Si dangling bond (backed by one Ge, one O and one Si) with As in place of the Si near the interface of HfO2/SiO2 on Si0.75Ge0.25(001) strained to Si, 0.6 Å inside Si0.75Ge0.25 from interface 1, the top Si0.75Ge0.25 (001) surface capped by SiO2 / r2SCAN (remark: one site in one model; shallow levels aren't counted) / stable charge across the gap of Si0.75Ge0.25 0.00 e